DFT results

γ-ZrH (P42/mmc), +1.6% biaxial strain in the (001) plane
functional: r²SCAN
frequency of the lowest Γ-point optical mode (negative values denote imaginary frequencies): 149.4 1/cm

tetragonal Ca₇As₃O₂ (I4/mmm, No. 139)
functional: MACE-MPA-0 (machine-learned potential)
frequency of the lowest Γ-point optical mode (negative values denote imaginary frequencies): 55.60 1/cm

Ru2CuAl6 (Immm)
functional: PBEsol
frequency of the lowest Γ-point optical mode (negative values denote imaginary frequencies): 57.15 1/cm

cubic USi₃ (Pm-3m, No. 221)
functional: PET-OMat-S (machine-learned potential)
frequency of the lowest Γ-point optical mode (negative values denote imaginary frequencies): 154.9 1/cm

rhombohedral Cd₆HgTe₇ (R3m, No. 160)
functional: MACE-MPA-0 (machine-learned potential)
frequency of the lowest Γ-point optical mode (negative values denote imaginary frequencies): 14.77 1/cm

tetragonal Ta₄MoFe₃ (I4/mmm, No. 139)
functional: MACE-MPA-0 (machine-learned potential)
frequency of the lowest Γ-point optical mode (negative values denote imaginary frequencies): 59.22 1/cm

tetragonal Ti₅Zn₂Al (I4/mmm, No. 139)
functional: PET-MAD-S 1.6 (machine-learned potential)
frequency of the lowest Γ-point optical mode (negative values denote imaginary frequencies): 140.1 1/cm

NiAl2 (Fm-3m)
functional: LDA
frequency of the lowest Γ-point optical mode (negative values denote imaginary frequencies): 282.5 1/cm

orthorhombic Cu₂In₃Bi (Fmm2, No. 42)
functional: PET-OMat-S (machine-learned potential)
frequency of the lowest Γ-point optical mode (negative values denote imaginary frequencies): 54.67 1/cm

Ga2SSe2 (Cc)
functional: PET-OMat-S (machine-learned potential)
frequency of the lowest Γ-point optical mode (negative values denote imaginary frequencies): 42.60 1/cm

orthorhombic In₃AlN₂Sb₂ (Amm2, No. 38)
functional: PET-OMat-S (machine-learned potential)
frequency of the lowest Γ-point optical mode (negative values denote imaginary frequencies): -90.17 1/cm

monoclinic LuIn₄ (P2₁/m, No. 11)
functional: PBEsol
frequency of the lowest Γ-point optical mode (negative values denote imaginary frequencies): 20.97 1/cm